[GGA-PBEsol] Cl on O's site in a stack of amorphous HfO2 between Ti3AlC(001) electrodes, 1.9 Å from the electrode's outer plane at interface 1, at a site bonded to 1 Al + 2 Hf, 7.2×10¹³ per cm² (remark: one site in one model): defect-induced gain in Bader electrons of the electrode = 0.21, atoms-in-molecules (AIM) net charge on the chlorine atom = -0.88 e
[HSE] bixbyite indium(III) oxide, interstitial F atom neighboring Ge replacing In, charge +1, spin 1/2, on the In site with 6 O at a mean 2.18 Å, about C1 symmetry, nucleus: In with 6 O at 2.10 to 2.37 Å, 2.37 Å from the atom with the most spin (remark: a lower, rearranged state exists; the isotropic part lacks core polarization): A_iso(¹¹⁵In) = -35.3 MHz, ¹¹⁵In anisotropic HF coupling A_aniso (A∥ = A_iso + 2A_aniso) = -1.56 MHz
[r2SCAN+rVV10] supported Rh_2 cluster on a graphene sheet, lowest-energy 3D or upright configuration: minimum Rh–Rh distance within the cluster = 2.36 angstrom, distance to the nearest surface C atom = 2.26 angstrom, Σq_Bader over the cluster atoms = 0.18 e, net Hirshfeld spin moment of the cluster = 3.8 μ_B, binding energy of the cluster to the surface, relative to the free cluster in the same frozen geometry (positive if bound) = 1.32 eV
[LDA on r2SCAN+rVV10 geometries] theta-Al2O3 (001) slab model (space group C2/m, 6 cation layers, no substrate), hkl for a 11.8 × 2.9 × 5.6 Å cell, 2×1 in-plane cell, +3 HF per face per 34 Å² (remark: not checked against measurements; some molecules are loosely bound and turn easily; sensitive to the arrangement of H): absolute electrostatic potential energy difference between the vacuum regions on either side of the slab = 0.01 eV
[r2SCAN on HSE06 geometries] β-gallium(III) oxide, C replacing O, charge +3, spin 1/2, on the O site with 3 Ga at a mean 1.91 Å, about C1 symmetry, nucleus: O with 1 C at 1.40 Å and 2 Ga at 1.95 to 2.04 Å, 1.4 Å from the atom with the most spin (remark: this charge is never the stable one): ¹⁷O NQCC = 8.16 MHz, ∫(ρ↑ − ρ↓) dV over the atom's Voronoi cell = 0.092 electrons
[ωB97M-V/C-PCM//B3LYP-D4] solution-phase reaction HF + SiH2(OH)(SiH3) → SiH2F(SiH3) + H2O (solvent: water), 1 mol dm⁻³ in pure water, undissociated forms, no explicit solvent (remark: checked against only a few measurements): Gibbs free energy of reaction at 25 °C = -29.2 kJ mol⁻¹
[vdW-DF2] iPrOH adsorbed on bare θ-TaN(0001), ending in Ta, molecular adsorbate, areal density 1.12 nm⁻² (remark: the same calculation in r2SCAN+rVV10 missed its lab check; the surface is metastable, as it has a lower form; at best metastable, as a reacted form is lower in r2SCAN+rVV10): E_slab+ads − E_slab − E_ads,free = -0.93 eV
[r2SCAN on r2SCAN+rVV10 geometries] clean (110) surface of tungsten, O atom (in C6H15O3Si; bonded to C and Si, and to W of the surface; one of 2 alike) of reacted Si(OEt)4 (split into C6H15O3Si (on W) and C2H5O (on W)), adsorbate coverage of 0.88 per nm² (remark: other products may be lower): Bader atomic charge q(O) in the electronic ground state = -1.37 e, q_Bader(O) with the core hole (hole charge included) = -0.83 e, change in adsorbate Bader electron population from the ground state to the core-hole state (overestimates electron transfer) = 0.58, range (max − min) of O 1s shifts over like atoms in the initial-state approximation = 0.12 eV
[PBEsol ΔSCF on r2SCAN+rVV10 geometries] clean (110) surface of molybdenum, surface Mo atom (bonded to 10 Mo, and to Cl and W of the adsorbate; 0.1 Å above the adsorbate-free surface's top heavy atom) beside the adsorbed product of the step WCl5 → WCl4* + Cl*, adsorbate coverage of 0.89 per nm² (remark: its lab check passed, but had no case like this; the product may have lower forms): binding energy Eb of the molybdenum 3d5/2 level with respect to the Fermi energy after calibration to one experimental line = 227.84 eV, binding energy offset of the molybdenum 3d5/2 photoemission peak from the substrate's own peak = -0.05 eV
[r2SCAN with HSE06 band edges] A-lanthana, Er replacing La (remark: r2SCAN misplaces the host's 4f levels; the host's gap may be too narrow; the carriers probably lie mostly on the host's atoms): acceptor level (1-/0) above Ev = 4.87 eV, acceptor level (1-/0) below Ec = 0.42 eV
[non-spin-polarized r2SCAN+rVV10//rev-vdW-DF2 in VASP] surface reaction CCHCHCHC_ads → CHCHC_ads + CHC_ads over Ru(10-11) (remark: the same calculation in rev-vdW-DF2 missed its lab check; these minima needn't be the lowest): forward barrier height from the neighbouring reactant-side minimum to the transition state = 1.102 eV, reverse activation energy relative to the adjacent product-side local minimum = 0.481 eV
[r²SCAN] InGaZnO4 in the amorphous state, O atom (bonded to 2 In, 1 Ga and 1 Zn; to 2 In and 1 Ga without the defect; 2.56 Å from the defect) at interstitial H (charge -1; as H on metal; nearest metals Ga at 1.6 Å, Ga at 2.1 Å, Zn at 3.3 Å, In at 3.3 Å and Ga at 3.3 Å) (remark: such values missed their lab check; a learned potential made the glass; usually not the lowest form at this charge): C_Q(¹⁷O) = 4.34 MHz, electric field gradient asymmetry parameter = 0.03
[ωB97M-V//ωB97X-D3(BJ)] gaseous AgF2⁺, triplet, cation of: silver difluoride (remark: the singlet is spin-contaminated, so the true gap is probably about twice this; a ground state's spin is unsure): E(singlet) − E(triplet) = 0.01 eV
[rev-vdW-DF2] otherwise hydrogen-terminated Ge(110) surface, band of the Ge-H stretch of GeH bonded to three Ge (3 modes per cell) at the reacting site after the step H2S(g) → SH* + H* (at two bonded surface atoms (bare Ge and bare Ge)), 1.4 nm² surface cell (remark: the product may have lower forms): intensity-weighted ⟨ν̃_harm⟩ = 1966 1/cm
[rev-vdW-DF2] bare monoclinic HfO2(001), ordered monolayer of the phosphonic acid C2H7O3P (R-PO(OH)2 → RPO3H* + H*, R = ethyl, H* on a surface anion) (remark: not checked against measurements; a small difference, which magnifies errors; at one density or more, protons moved, so the layer isn't quite the equation's product; at one density or more, includes a rearrangement of the surface): reaction energy ΔEr per molecule inserted into the monolayer (from 2.53 to 3.79 molecules/nm², negative if downhill) = -2.7 eV
[B2GP-PLYP-D3(BJ)//ωB97X-D3(BJ)] gaseous ZnFCl, name: chlorofluorozinc (remark: not checked against measurements): adiabatic ionization energy = 11.96 eV, vertical electron affinity (VEA) = 0.27 eV, adiabatic electron affinity EA_ad = 1.00 eV, E(neutral) − E(anion) at the anion's equilibrium geometry = 2.25 eV
[RPBE on rescaled r2SCAN geometries] TiSi2 (titanium disilicide) (Fddd), suspended 1.21 nm diameter [100]-oriented nanowire, crystal axes a, b, c in increasing length, each repeating unit containing 39 atoms as Ti13Si26 (remark: partly reconstructed from the ideal cut): Fermi-level DOS per atom = 0.554 states/(eV atom)
[ωB97X-D3(BJ)] gaseous InH2(NHtBu)⁺, doublet, cation of: (tert-butylamido)dihydridoindium: center-to-ligand In-H separation = 1.680 angstrom, indium–nitrogen distance = 2.233 angstrom, H–In–H angle = 151 deg, H–In–N angle = 105 deg
[transition-state theory on rev-vdW-DF2//r2SCAN+rVV10] H-covered Si(001)-2×1, with one Ge atom in the nearest like top site that isn't bonded to the site, reaction H* + H* → H2(g) (recombinative desorption) at the two atoms of one dimer (Si-H and Si-H), 2.36 nm² cell (remark: r2SCAN+rVV10 missed its lab check on barriers): log10 k (k in s⁻¹) at 400 °C = -4.9, log10 k (k in s⁻¹) at 600 °C = -0.7, log10 k (k in s⁻¹) at 800 °C = 1.9, log10 k (k in s⁻¹) at 1000 °C = 3.8
[LAK on r2SCAN geometries] amorphous In-Zn mixed oxide with a molar In-to-Zn ratio of 1:1, Zn atom (bonded to 5 O; to 4 O without the defect; 2.87 Å from the defect) at interstitial H (charge +1; as a hydroxyl; nearest metals Zn at 2.4 Å, In at 2.5 Å, Zn at 2.6 Å, In at 2.7 Å and Zn at 2.7 Å) (remark: such values missed their lab check; a learned potential made the glass; includes a lasting rearrangement of the glass): C_Q(⁶⁷Zn) = -9.3 MHz
[HSE06 (partly with r2SCAN force constants) + T-matrix and Boltzmann transport] wurtzite gallium nitride, Zr replacing Ga, defect charge +1, conc. 1E20 cm-3, w/o free-carrier scattering, directional avg. (remark: the same calculation in r2SCAN missed its lab check on dopants that give free carriers; from a small supercell, whose images affect the defect strongly): lattice thermal conductivity κL at 300 K in the mass-only approximation for defect scattering = 210 W/mK
[DLPNO-CCSD(T)/CBS//B3LYP-D4 plus ωB97M-V/SMD solvation with no outer waters and a literature proton hydration energy] acid dissociation [NbOF3(H2O)2] ⇌ [NbOF3(OH)(H2O)]⁻ + H⁺ in water (remark: the same calculation in ωB97M-V/SMD missed its lab check; the method's mean absolute error on like measurements is 4.4 log units): dissociation constant (pKa, 25 °C) = 1.9
[a collision-limit estimate on ωB97M(2)//PBE0-D3(BJ)] the gas-phase reaction [Au(Me-amd)]2 → 2 Au(Me-amd), Me-amd: N,N'-dimethylacetamidinato (remark: not checked against measurements): log10 of an upper bound on the high-pressure rate constant in s⁻¹ at 200 °C = -34.0, log10 of an upper bound on the high-pressure rate constant in s⁻¹ at 300 °C = -24.4, log10 of an upper bound on the high-pressure rate constant in s⁻¹ at 400 °C = -17.6
[r2SCAN with a full core hole] a-In–Ga–Zn–O with cation ratio In:Ga:Zn = 10:1:1, O atom (neighbours In at 2.02 Å (which has 5 O), In at 2.04 Å (5 O), In at 2.15 Å (4 O); 3.19 Å from the defect) at an O vacancy (charge 0; the missing O was bonded to 2 In and 1 Ga; nearest metals In at 1.7 Å, In at 1.8 Å, Ga at 2.2 Å, In at 3.6 Å and Zn at 3.8 Å), convolved with a 1 eV broadening function, energies calibrated on the observed peak of ZnO (remark: not checked against measurements; a learned potential made the glass; it may ionize in a larger cell): σ_peak (O K-edge absorption, 1st of 4 peaks) = 0.83 Mb, oxygen K-edge photoabsorption cross section at peak 2 of 4 = 0.62 Mb, O K-edge XANES peak cross-section (peak 3 of 4) = 0.66 Mb, O K-edge absorption cross section at the 4th of 4 peaks = 0.43 Mb